Calculated properties

With PET-OMAD-S (machine-learned potential), we obtain for a Pb_Ta center in D022 TaAl3 (1 in 9) a substitution energy of 3.5 eV.

Calculations on Zr9Mo4O3 [P63/mmc] with HSE06 yield a bulk modulus B of 173 GPa.

With HSE06, we obtain for Mg substituting for Pd in Pd2B [Pnnm] (1 in 16) an electronic density of states near the Fermi level (within about 0.4 eV) of 0.199 states/eV per atom.

With LDA, we obtain for the (100) face of Cd5OS4 [I-4m2] (4.1 Å film) (remark: doubtful: the cells may differ in a second way, such as a distortion that only some of them made, so their differences needn't come from the stated change) a valence band maximum below the vacuum level of 5.9 eV.

With r²SCAN, we obtain for a N_As center in chalcopyrite CdSiAs2 (1 in 16) a substitution energy of 0.2 eV.

With PBEsol, we obtain for the (100) face of LaFeGe3 [I4mm] (8.6 Å film) an electronic density of states near the Fermi level (within about 0.2 eV) of 0.688 states/eV per atom, a spin polarization around the Fermi energy of -37.99 % and a maximum local spin moment of 1.962 μ_B.

Calculations on a Zn_V^× center in Hf2VZn [P4/mmm] (32-atom cell, from the pure elements) with PBEsol (remark: doubtful: the cells may be in different spin or electronic states, so their differences needn't come from the stated change) yield an energy of formation of -0.6 eV.

With LDA, we obtain for a Te_I center in CsRbBrI [P4/mmm] (25% Te) a total magnetic moment per cell of 1 μ_B and a maximum local spin moment of 0.341 μ_B.